Calculated properties

According to BEEF-vdW, Lu2PdPtSi2 [Pc, #7] (remark: doubtful: it includes the strain energy of another functional's geometry) has an energy of mixing from LuPtSi and LuPdSi in the I41md structure of -0.555 meV/atom.